Calculated properties

formula, space group, method, remark, energy of mixing from Ag2PbSnSe4 and Ag2PbHfSe4 in the I-4 structure [meV/atom]
Ag4Pb2HfSnSe8, C2, DFT (PBEsol), doubtful: it includes the strain energy of another functional's geometry, -1.830